Experiment gives SrMg2Sb2 (P-3m1) a density of 4.2 g/cm³ (Al2CaSi2 type, X-ray density). r2SCAN+rVV10 gives strontium magnesium antimonide (SrMg2Sb2) (P-3m1) a density of 4.20 g/cm³, an energy above competing phases of -121 meV/atom and a cohesive energy of 3.16 eV/atom.
DFT (PBEsol) predicts that intermetallic BaCo2In6Ga3 (P6/mmm) has a density of 7.77 g/cm³ and a states at Fermi level of 0.19 per eV per atom.
r2SCAN+rVV10 with independent particles and r2SCAN+rVV10's gap, where absorption reaches 1 per μm gives potassium tin arsenide (KSnAs) (P6_3mc) a photon energy at which absorption reaches 1 per μm of 1.39 eV.
r2SCAN+rVV10 gives CsLiTeO3 (R3m) a density of 4.12 g/cm³, an energy above competing phases of 58 meV/atom and a cohesive energy of 3.92 eV/atom.